LC-ωPBE-D3(BJ)/SMD//B3LYP-D4 run on HF2⁻ attack on a SiF3-NHBH2 cluster representing SiBN with Si–N bond rupture in aqueous medium, 1 M etchant, 3 more waters treated explicitly, associative channel (remark: this method missed its lab check; no saddle was found, so a constrained structure stands in for it) finished: Gibbs free energy of the first transition state (Si-F bond formation) relative to the separated reactants at 25 °C = 30.6 kJ/mol
RPBE//rev-vdW-DF2 run on cleavage of CHCNH2* into CHCNH* and H* on the Al/Cu-terminated (101) surface of θ-phase CuAl2 (remark: the surface itself rearranges) finished: forward activation barrier from the adsorbed reactant = 1.58 eV, E_TS relative to the gas-phase reactant = -0.25 eV
LC-ωPBE-D3(BJ)/SMD//B3LYP-D4 run on OH⁻ attack on a Cd(OH)(H2O)2-TeH cluster representing CdTe with Cd–Te bond rupture in aqueous medium, hydrolytic pathway, 1 M etchant, 3 added explicit waters (remark: this method missed its lab check; a structure keeps a stray imaginary mode; includes the metal's uptake of water; the metal may hold too few waters) finished: G(reactant complex) − G(separated reactants) at 25 °C = -11.0 kJ/mol, ΔG_TS relative to the free reactants for Cd–Te bond scission at 25 °C = 41.5 kJ/mol, Gibbs free energy of the product complex relative to the separated reactants at 25 °C = 34.6 kJ/mol
HSE06 ΔSCF on HSE06+D3(BJ) geometries run on a-HfO2 on monolayer WSe2, O atom (bonded to 2 Hf at 1.96 to 2.00 Å with an angle of 107°; 3.9 Å from the defect's centre; 0.8 Å into the amorphous HfO2 from the interface) at a Se vacancy with added 2 H (charge 0; 2.0 Å into the monolayer WSe2 from the interface) in a stack (remark: atoms' shifts narrowly missed their lab check; one small model of the interface) finished: O 1s chemical shift relative to the same atom in the absence of the defect = 0.13 eV
PBEsol on HSE06 geometries run on baddeleyite-type HfO2, Y–W defect pair (Y_Hf–W_Hf), charge 0, spin 1/2, about C1 symmetry, nucleus: O with 1 W at 1.93 Å and 2 Hf at 2.16 to 2.17 Å, 1.93 Å from the atom with the most spin (remark: the sign means little, as η is near 1) finished: ¹⁷O C_Q = -2.26 MHz
DFT-r2SCAN run on ZrN (Fm-3m), pulled along [111] under a steady isostatic pressure of 4 GPa, otherwise free to deform, stress and strain zeroed after pressurization (remark: past the first instability in r2SCAN) finished: volumetric strain at a tensile strain of 22.5% = 12.6 %, volumetric strain at a tensile strain of 25% = 14.5 %, volumetric strain at a tensile strain of 27.5% = 16.5 %, volumetric strain at a tensile strain of 30% = 18.5 %, volumetric strain at a tensile strain of 32.5% = 20.6 %, volumetric strain at a tensile strain of 35% = 22.7 %
DFT-r2SCAN run on ordered Hf0.5Zr0.5O2 (Pc), Ta–C defect pair (Ta_Hf–C_O), polar orthorhombic, layer-by-layer Hf/Zr ordering on (001), defect charge +3, O site (nearest neighbors: 2 Hf at 2.04–2.13 Å, 1 Zr at 2.17 Å) (remark: such values missed their lab check) finished: initial-state O 1s core-level shift (CLS, binding-energy scale) from the perfect lattice for one atom in the shell 3.2 Å from the defect center, ranked 3rd of the shell's 3 site classes by decreasing value = 0.41 eV, O 1s BE(defective) − BE(pristine), initial state only, single atom, 2nd highest value of 3 kinds of site at 3.2 Å from the defect centre = 0.47 eV, O 1s binding energy shift from the defect-free crystal in the initial-state approximation, for one atom 3.2 Å from the defect centre (highest value of 3 site types at this distance) = 0.88 eV, O 1s XPS binding energy shift from the pristine host (initial-state approximation, one atom 3.4 Å away from the defect center) = 0.48 eV, initial-state O 1s core-level binding-energy shift relative to the perfect crystal (single atom 3.5 Å from the defect center, lower value of the 2 inequivalent sites at that distance) = 0.33 eV, initial-state O 1s core-level binding energy shift relative to the pristine crystal for an atom 3.5 Å from the defect center (higher value of 2 inequivalent site types at that distance) = 0.58 eV
DFT-HSE06 run on missing N atom near the interface of an Al2O3 film on Al0.25Ga0.75N(0001), d = 6.1 Å from interface 2 into Al0.25Ga0.75N, (000-1) N-face of Al0.25Ga0.75N abutting Al2O3, NN: 1 Al + 3 Ga (remark: one site in one model; this method missed its lab check) finished: isotropic 69Ga hyperfine splitting constant of the atom bearing the most spin density, in the 0 charge state = 1345.3 MHz
DFT-HSE06 run on wurtzite GaN (P63mc), In–B defect pair (In_Ga–B_Ga), charge +1, spin 1/2, about C1 symmetry, nucleus: B with 3 N at 1.51 to 1.54 Å, part of the defect, 2.78 Å from the atom with the most spin finished: e²qQ/h for ¹¹B = 3.71 MHz, η_EFG = 0.04, local spin population from Voronoi analysis = 0.000 electrons, spin-up minus spin-down p occupation in the atom's PAW sphere = -0.005 electrons
HISS run on an O vacancy near the interface of Al2SiO5 on GaN(0001), 3.3 Å into the amorphous Al2SiO5 from interface 1, the Ga face, (0001), of GaN against Al2SiO5, at a site bonded to 2 Al + 1 Si (remark: one site in one model; shallow levels aren't counted; includes a wider rearrangement of the stack; a lower structure may be missing) finished: stable defect charge at E_F − E_V = 0, with E_V that of GaN = 2 e, q (E_F at GaN CBM) = 0.00 e
r2SCAN on HSE06 geometries run on h-BN, Be–Be defect pair (Be_B–Be_B), at the measured lattice, charge 0, spin 1, about C1 symmetry, nucleus: N with 2 B at 1.46 to 1.47 Å and 1 Be at 1.65 Å, 2.71 Å from the atom with the most spin (remark: in a test radical the isotropic part was over 25% off the all-electron value) finished: a_iso(¹⁴N) = 16.3 MHz, ¹⁴N anisotropic hyperfine constant b (A∥ = a + 2b) = 13.0 MHz
rev-vdW-DF2 run on the reaction Ni(dmap)2* → Ni(dmap)* + dmap* on Ni/Si-terminated NiSi(111) precovered with 13.0 Si per nm², 1.54 nm² cell, dmap: 1-dimethylamino-2-propoxide (remark: this method missed its lab check on clean surfaces' barriers; the search may have missed a lower arrangement of the layer; the clean surface was searched harder than the layer; it binds differently on the clean surface; the clean surface's cell may differ in width) finished: change in apparent activation energy relative to the clean surface, both measured from the gas phase = 2.80 eV